Calculated properties

Within r²SCAN, Ag2CaO5Y2 in P2_1/c, No. 14 is found to have an enthalpy of formation of -2.62 eV per atom.